DFT results

According to HSE, GdAgGe (#189) (remark: doubtful: it includes the strain energy of another functional's geometry) has a ΔH_f of -0.67 eV/atom.
At the r²SCAN level, the (001) face of Pb4SSe2Te (#12) (14.2 Å slab) shows a specific surface energy of 0.39 J m-2.
At the MACE-MPA-0 (machine-learned potential) level, Ga4GeSb2Te (#121) shows a single-crystal elastic constant C44 of 32.39 GPa, a Poisson's ratio from the Hill-averaged bulk and shear moduli of 0.289, an aggregate compressional wave velocity V_P of 3.886 km/s, a S-wave velocity of the polycrystalline material of 2.117 km/s and a Debye temperature Θ_D from the average sound velocity of 229.8 K.
At the PBEsol+DMFT level, NbNO (#109) shows a largest local d moment surviving at long times in the paramagnet of 0.057 μB and a max. instantaneous d moment of 1.445 μB.
At the PET-OMat-S (machine-learned potential) level, LaRuIn4 (Pmma) shows a lowest zone-centre optic mode frequency (negative when imaginary) of 50.56 cm-1.
At the r2SCAN+SOC level, Hf substituting for Ti (next to 1 Ti, 12 V and 3 Zr) in ZrTi3V8 (P3m1) (1 in 9) (remark: doubtful: it includes the strain energy of another functional's geometry) shows an energy of substitution of -0.31 eV.
At the GGA-PBEsol level, MgMn2F6 (R-3) shows a single-crystal elastic constant C44 of 15.89 GPa, a largest local spin magnetic moment μ_spin of 4.279 μB, a Poisson's ratio from the Hill-averaged bulk and shear moduli of 0.188, an aggregate compressional wave velocity V_P of 3.455 km/s, a S-wave velocity of the polycrystalline material of 2.142 km/s and a Debye temperature Θ_D from the average sound velocity of 283.5 K.
At the GGA-PBEsol level, Nb4B2SnS (P-6m2) shows a ΔH_f of -0.75 eV/atom.
At the GGA-PBEsol level, a Cu_Ni center in wolframite NiWO4 (on 1 of 4 sublattice sites) (remark: doubtful: the moment doesn't fit the electron count, so bands are partly filled on this k-mesh) shows a total magnetic moment per cell of 5.782 μB and a largest local spin magnetic moment μ_spin of 1.441 μB.
According to GGA-PBEsol, In6NPSb4 (#25) has a DOS near E_F (about ±0.4 eV) of 0.132 states/eV per atom.
At the r2SCAN+SOC level, a neutral vanadium antisite on the molybdenum site (site 2 of 3) in TaVMo6 (#123) (32-atom simulation cell) shows a DOS near E_F (about ±0.4 eV) of 0.522 states/eV per atom.
At the GGA-PBEsol level, a neutral He_i center in TiNi2Al5 (#139) (32-atom simulation cell) shows a DOS near E_F (about ±0.4 eV) of 0.355 states/eV per atom.
At the LDA level, a two-dimensional crystal of VPtSe3Te (#6) (2-layer stack) shows a DOS near E_F (about ±0.2 eV) of 0.444 states/eV per atom, a spin polarization near E_F of 64.95 % and a largest local spin magnetic moment μ_spin of 0.927 μB.
At the HSE level, the (010) surface of Rh5Cu (C2/m) (5.6 Å film) shows a work function Φ of 4.92 eV.
According to GGA-PBEsol, Ba2HfSe4 (#139) (remark: doubtful) has an effective mass of electrons of 0.19 mₑ.
At the SevenNet-0 (machine-learned potential) level, YAuSi (#187) shows a ΔH_f of -0.84 eV/atom.
At the r²SCAN level, V2W3CN4 (#156) shows a unit cell dimension a of 2.837 angstrom and a lattice parameter c of 13.82 angstrom.
At the r2SCAN+rVV10 level, Ba5InSi2 (#140) shows a DOS near E_F (about ±0.4 eV) of 0.807 states/eV per atom.
At the r²SCAN level, a neutral V_Ta center (site 2 of 3) in TaMoC2 (#174) (36-atom simulation cell) shows an average outward displacement of the defect's nearest neighbors of 0.124 angstrom and a largest displacement of a host atom of 0.143 angstrom.
According to r2SCAN+D3(BJ)-ATM, an Ir_Pt center in L12 VPt3 (on 1 of 24 sublattice sites) (remark: doubtful) has a DOS near E_F (about ±0.4 eV) of 0.887 states/eV per atom, a spin polarization near E_F of 55.74 %, a total magnetic moment per cell of 10.51 μB and a largest local spin magnetic moment μ_spin of 1.769 μB.
At the r2SCAN-L level, a Cd_Mg center (site 1 of 3) in Mg3Zr2Ga3 (#47) (on 1 of 12 sublattice sites) (remark: doubtful: it includes the strain energy of another functional's geometry) shows an energy of substitution of 0.02 eV.
According to vdW-DF-C09, the (100) face of YRh3P (#107) (5.9 Å slab) has a work function Φ of 4.11 eV.
According to GGA-PBEsol, the (110) face of Mg2ZrTi (#99) (6.3 Å slab) has a DOS near E_F (about ±0.2 eV) of 1.469 states/eV per atom.
According to HSE, a neutral V_Zr center (next to 7 Cu) in Zr4CoCu3 (#25) (32-atom host supercell, chemical potentials taken from the elemental phases) (remark: doubtful: it includes the strain energy of another functional's geometry) has an E_form of 2.48 eV.